DFT results

Crystal; System; Functional; Remark; Result
methylated amorphous SiO2 (a model of SiOCH), with 2.8 Si-CH3 and 1.4 OH per nm², carrying the product of Ru(chd)(CO)3 → Ru(chd)(CO)2* + CO; reaction Ru(chd)(CO)2* + H2 → Ru(chd)(CO)(H2)* + CO, 1.45 nm² supercell; rev-vdW-DF2//r²SCAN+rVV10; "not checked against measurements; one patch of a glass that a learned potential made; the slab may have a lower form"; "reaction energy (from the separated reactants to the adsorbed products) 1.33 eV; reaction energy (from the separated reactants to the separated products) 1.48 eV; desorption energy of the gaseous product 0.15 eV"
am-InGaZnO4; "O atom (bonded to 1 In and 2 Ga; 2.73 Å from the defect) at an O vacancy holding one H (charge -1; as H on metal; the missing O was bonded to 1 In, 2 Ga and 1 Zn; nearest metals Zn at 1.8 Å, Ga at 2.2 Å, Ga at 2.4 Å, In at 2.5 Å and Ga at 2.9 Å)"; HSE06 on r²SCAN geometries; "such values missed their lab check; a learned potential made the glass; it may ionize in a larger cell; metals trap two of the electrons, and in HSE06 such forms are almost never as stable as charge +1; includes a lasting rearrangement of the glass"; quadrupole coupling C_Q of ¹⁷O 5.35 MHz